Computed values

Crystal, Space group, Case, Method, Remark, Result
α-Ga2O3, R-3c, interstitial Ni, DFT (r2SCAN), this charge state isn't settled, "distance from the Ni atom to its nearest neighbour, O (charge +4) 1.87 Å; distance from the Ni atom to its nearest neighbour, O (charge +3) 1.88 Å; distance from the Ni atom to its nearest neighbour, O (charge +2) 2.02 Å; distance from the Ni atom to its nearest neighbour, O (charge +1) 2.02 Å"
cubic SrTiO₃, No. 221, substitutional nickel on the strontium site, hybrid DFT (HSE06), -, "distance from the Ni atom to its nearest neighbour, O (charge -1) 2.04 Å; displacement of the Ni atom from the lattice site (charge -1) 1.42 Å"
wurtzite BeO, -, interstitial nickel, DD-RSH-CAM, -, "distance from the Ni atom to its nearest neighbour, O (charge +3) 1.83 Å; distance from the Ni atom to its nearest neighbour, O (charge +2) 1.85 Å; distance from the Ni atom to its nearest neighbour, O (charge +1) 1.87 Å; distance from the Ni atom to its nearest neighbour, O (charge 0) 1.75 Å; distance from the Ni atom to its nearest neighbour, O (charge -1) 1.82 Å; distance from the Ni atom to its nearest neighbour, O (charge -2) 1.76 Å"
Cu2O, Pn-3m, interstitial Ni, DD-RSH-CAM, this charge state isn't settled, "distance from the Ni atom to its nearest neighbour, O (charge +2) 1.92 Å; distance from the Ni atom to its nearest neighbour, O (charge +1) 1.90 Å"
monoclinic ZrO₂, No. 14, interstitial nickel, DD-RSH-CAM, -, "distance from the Ni atom to its nearest neighbour, O (charge +4) 1.81 Å; distance from the Ni atom to its nearest neighbour, O (charge +2) 1.93 Å; distance from the Ni atom to its nearest neighbour, O (charge +1) 1.97 Å; distance from the Ni atom to its nearest neighbour, O (charge 0) 1.92 Å"
A-type La₂O₃, -, substitutional nickel on the lanthanum site, DFT (r2SCAN), this charge state isn't settled, "distance from the Ni atom to its nearest neighbour, O (charge +2) 1.86 Å; displacement of the Ni atom from the lattice site (charge +2) 0.78 Å"
sinoite (Si₂ON₂), -, substitutional nickel on the silicon site, DD-RSH-CAM, -, "distance from the Ni atom to its nearest neighbour, O (charge -1) 1.77 Å; displacement of the Ni atom from the lattice site (charge -1) 0.08 Å; distance from the Ni atom to its nearest neighbour, O (charge -2) 1.87 Å; displacement of the Ni atom from the lattice site (charge -2) 0.19 Å"
rutile SnO₂, No. 136, substitutional nickel on the tin site, hybrid DFT (HSE06), -, "distance from the Ni atom to its nearest neighbour, O (charge -1) 2.00 Å; displacement of the Ni atom from the lattice site (charge -1) 0.00 Å; distance from the Ni atom to its nearest neighbour, O (charge -2) 2.08 Å; displacement of the Ni atom from the lattice site (charge -2) 0.00 Å"
wurtzite ZnO, -, interstitial nickel, DD-RSH-CAM, this charge state isn't settled, "distance from the Ni atom to its nearest neighbour, O (charge +4) 2.04 Å; distance from the Ni atom to its nearest neighbour, O (charge +2) 2.03 Å"
YAG (Y₃Al₅O₁₂), No. 230, "substitutional nickel on the aluminum site, at the 16a Wyckoff position with 6 O nearest neighbours, average distance 1.92 Å", DD-RSH-CAM, -, "distance from the Ni atom to its nearest neighbour, O (charge -2) 2.05 Å; displacement of the Ni atom from the lattice site (charge -2) 0.03 Å"
tetragonal BaTiO₃, -, interstitial nickel, DFT (r2SCAN), the perfect host is probably unstable at 0 K, "distance from the Ni atom to its nearest neighbour, O (charge +4) 1.79 Å; distance from the Ni atom to its nearest neighbour, O (charge +3) 1.77 Å; distance from the Ni atom to its nearest neighbour, O (charge +2) 1.87 Å; distance from the Ni atom to its nearest neighbour, O (charge +1) 1.98 Å"
alpha-TeO₂, No. 92, substitutional nickel on the tellurium site, hybrid DFT (HSE06), this charge state isn't settled, "distance from the Ni atom to its nearest neighbour, O (charge +3) 1.93 Å; displacement of the Ni atom from the lattice site (charge +3) 1.17 Å; distance from the Ni atom to its nearest neighbour, O (charge +1) 1.90 Å; displacement of the Ni atom from the lattice site (charge +1) 0.87 Å; distance from the Ni atom to its nearest neighbour, O (charge -2) 1.90 Å; displacement of the Ni atom from the lattice site (charge -2) 0.30 Å"
Pb2ZrTiO6, R3m, "Ni on Pb's site, on the 3a site with 9 O neighbours at a mean 2.77 Å", hybrid DFT (HSE06), this charge state isn't settled, "distance from the Ni atom to its nearest neighbour, O (charge -2) 2.05 Å; displacement of the Ni atom from the lattice site (charge -2) 1.55 Å"
anatase (TiO₂), -, substitutional nickel on the titanium site, DFT (r2SCAN), -, "distance from the Ni atom to its nearest neighbour, O (charge +3) 1.75 Å; displacement of the Ni atom from the lattice site (charge +3) 0.19 Å; distance from the Ni atom to its nearest neighbour, O (charge +2) 1.84 Å; displacement of the Ni atom from the lattice site (charge +2) 0.16 Å; distance from the Ni atom to its nearest neighbour, O (charge -2) 1.98 Å; displacement of the Ni atom from the lattice site (charge -2) 0.00 Å"